DFT results

According to rev-vdW-DF2 on r2SCAN+rVV10 geometries, the reaction Si-N + HF → Si-F + H-N of one molecule with one Si-N bond in amorphous-phase Si4O5N2 (lowest found in a search over such bonds) (remark: the same calculation in r2SCAN+rVV10 missed its lab check on reaction energies; a learned potential made the glass) has an energy of the product minus that of the free molecule plus the empty glass of -2.33 eV. At the r2SCAN+rVV10//rev-vdW-DF2 level, SiCl2CH3(ads) → SiClCH3(ads) + Cl(ads) on Si-terminated Mo3Si(110) (remark: not checked against measurements) shows a ΔE_rxn (species adsorbed separately) of 0.00 eV. According to optB88-vdW//rev-vdW-DF2, CH3CH2CH2C* dissociation to CH3CH2CHC* + H* at the (10-11) surface of ruthenium (remark: not checked against measurements) has a ΔE_rxn (species adsorbed separately) of 0.00 eV. According to rev-vdW-DF2//r2SCAN+rVV10, the reaction Ru(tmm)(CO)3 → Ru(tmm)(CO)2* + CO* (Ru(tmm)(CO)3 = tricarbonyl(trimethylenemethane)ruthenium) at a full inhibitor layer of hexafluoroacetylacetone (enol) (bound by Hhfac → C5HO2F6* + ½ H2; 2.7 per nm²) on Cu(111) (clean surface) (1.48 nm² cell) (remark: not checked against measurements; a product has no bond to the surface, and might desorb; the inhibitors move aside, over an unknown barrier) has a reaction energy to the adsorbed products, relative to the separated reactants of 1.03 eV. At the optB88-vdW//r2SCAN+rVV10 level, the reaction MoOF4 → MoF4* + O* at a full inhibitor layer of acetylacetone (enol) (bound by Hacac → C5H7O2* + ½ H2; 3.3 per nm²) on Mo(110) (clean surface) (1.54 nm² cell) (remark: not checked against measurements) shows a reaction energy to the adsorbed products, relative to the separated reactants of 0.16 eV. At the rev-vdW-DF2 level, Rh(PF3)2(ads) → Rh(PF3)(ads) + PF3(ads) on mixed-terminated (Al/Rh) RhAl(110) (remark: this method puts whole depositions too far uphill) shows a ΔE_rxn (species adsorbed separately) of 0.05 eV. At the r2SCAN+rVV10//rev-vdW-DF2 level, Pt(CO)* → Pt* + CO* on the Si-terminated PtSi(011) surface (b < a < c) (remark: this method puts whole depositions too far uphill) shows a ΔE_rxn (species adsorbed separately) of 1.51 eV. According to rev-vdW-DF2, the reaction CH3CCHCCH* → CH2CCHCCH* + H* on Co/Si-terminated CoSi(100) (remark: not checked against measurements) has a ΔE_rxn (species adsorbed separately) of 0.55 eV.